optB88-vdW//rev-vdW-DF2 predicts that star-C4 adsorbed on Ir(111) (star-C4: three bare carbon atoms around a fourth) (remark: the same calculation in rev-vdW-DF2 missed its lab check) has a formation energy relative to CH4(g) and H2(g) of 7.44 eV.
RPBE//rev-vdW-DF2 predicts that CH2C(O)CHC(CH)O adsorbed on Rh(111) precovered with 3.0 I per nm² (1.01 nm² cell) (remark: the same calculation in rev-vdW-DF2 missed its lab check on clean surfaces) has a formation energy (gas-phase references: CH4, H2O, H2) of 8.27 eV and a ΔΔE_ads vs. clean surface (positive = weaker binding) of 0.39 eV.
RPBE//rev-vdW-DF2 gives RuH(PF3)3 adsorbed on Ru/Si-terminated CsCl-type RuSi(110) (remark: the same calculation in rev-vdW-DF2 missed its lab check) a formation energy referenced to solid Ru and gas-phase HF, PH3 and H2 of -5.01 eV.
HSE predicts that a C vacancy near the interface of SiO2 on 4H-SiC(1-100) (5.6 Å into the 4H-SiC from interface 1, at a site bonded to 4 Si, Fermi level at the VBM of 4H-SiC, against graphite) (remark: one site in one model; not converged with the cell's size; an unsure charge correction; not checked against measurements) has an E_form(q = -2) of 9.56 eV, an E_form(q = -3) of 11.93 eV and an E_form(q = -4) of 14.57 eV.
optB88-vdW//rev-vdW-DF2 gives PH/Co(0001) (remark: the same calculation in rev-vdW-DF2 missed its lab check) a formation energy relative to PH3(g) and H2(g) of -1.42 eV.
HSE gives fluorine incorporated in place of oxygen in an amorphous oxide of In, Ga and Zn in the atomic ratio 1:3:6 (at an O site originally bonded to Zn at 1.92 Å, Zn at 1.97 Å, Ga at 2.03 Å, In at 2.23 Å, Fermi level at the conduction band minimum, against ½F2 and ½O2) (remark: a learned potential made the glass; not checked against measurements; one site in one model; the ion has left its site, so it's more like an interstitial near a neutral vacancy) an E_form, charge state -1 of 0.29 eV.
HISS gives O interstitial in 3:1:2 (In:Ga:Zn) amorphous In-Ga-Zn oxide (mean over sites, Fermi level at the conduction band minimum, against ½O2) (remark: a learned potential made the glass; not checked against measurements, and a related check on crystals missed) an E_form, charge state 0 of 0.82 eV and an E_form, charge state -2 of -1.42 eV.
HISS predicts that near-interface V_Ga, fully strained (pseudomorphic) Al0.5Ga0.5N on GaN(0001) (6.0 Å into the Al0.5Ga0.5N from interface 2, the N face, (000-1), of GaN against Al0.5Ga0.5N, at a site bonded to 4 N, Fermi level at the VBM of GaN, against α-Ga) (remark: one site in one model; the defect moves or rebonds away from this site; a hybrid's energy for a metal is a doubtful reference; not checked against measurements) has an E_form(q = +3) of 5.85 eV and an E_form(q = +2) of 7.00 eV.
HSE06 (relaxed in HSE06) gives an interstitial O2 molecule in amorphous InGaZnO4 of low density (5.24 g/cm³) (at a site beside a void where it rests at charge 0 as a triplet O2 molecule, with O bonded to no metal, and O bonded to no metal, Fermi level at the conduction band minimum, against O2 gas) (remark: a learned potential made the glass; not checked against measurements, and a related check on crystals missed; without dispersion; one site in one model) an E_form, charge state -1 of 0.23 eV and an E_form, charge state -2 of -0.50 eV.
RPBE//rev-vdW-DF2 gives CCC adsorbed on Al/Sc-terminated Al3Sc(111) (remark: the same calculation in rev-vdW-DF2 missed its lab check) a formation energy relative to CH4(g) and H2(g) of 5.90 eV.
r²SCAN+rVV10//rev-vdW-DF2 gives CF3C(O)2CHC(O)CF2O/Cu(111) (remark: the same calculation in rev-vdW-DF2 missed its lab check) a ΔE_form (ref. H2O(g), CH4(g), HF(g), H2(g)) of 10.23 eV.
RPBE//rev-vdW-DF2 gives Ru(tmm)(CO) adsorbed on Ru(0001) (tmm: trimethylenemethane) (remark: the same calculation in rev-vdW-DF2 missed its lab check) a formation energy referenced to solid Ru and gas-phase CH4, H2O and H2 of 6.37 eV.
DD-PBE0 gives a substitutional chlorine impurity (Cl_O) in amorphous Ga2O3 (at an O site originally bonded to Ga at 1.86 Å, Ga at 1.86 Å, Ga at 1.91 Å, Fermi level at the conduction band minimum, against ½Cl2 and ½O2) (remark: a learned potential made the glass; not checked against measurements; one site in one model; the ion has left its site, so it's more like an interstitial near a neutral vacancy; includes a lasting rearrangement of the glass) an E_form, charge state -1 of 3.42 eV.
DD-PBE0 gives an interstitial O2 molecule in amorphous In-Ga-Zn oxide (In:Ga:Zn = 2:3:1) (at a site beside a void where it rests at charge 0 as a triplet O2 molecule, with O bonded to no metal, and O bonded to Zn at 2.21 Å, Fermi level at the conduction band minimum, against O2 gas) (remark: a learned potential made the glass; not checked against measurements, and a related check on crystals missed; without dispersion; one site in one model) an E_form, charge state 0 of 1.88 eV, an E_form, charge state -1 of 0.20 eV and an E_form, charge state -2 of -0.74 eV.
r²SCAN predicts that O-vacancy defect near the interface of an amorphous Al2O3 film on amorphous SiO2 (3.0 Å into the amorphous SiO2 from interface 2, at a site bonded to 2 Si, Fermi level at the VBM of amorphous Al2O3, against O2 molecules) (remark: one site in one model; not converged with the cell's size; not checked against measurements) has an E_form(q = +2) of 2.89 eV.
r²SCAN+rVV10//rev-vdW-DF2 predicts that the SiI2N(C(CH3)(NCH(CH3)2))(CH(CH3)2) adsorbate on the Co/Si-terminated CoSi(100) slab (remark: the same calculation in rev-vdW-DF2 missed its lab check; some starts fell apart, so it may be short-lived; the slab's lower magnetic state isn't used) has a formation energy w.r.t. CH4(g), NH3(g), SiH4(g), HI(g) and H2(g) of 2.75 eV.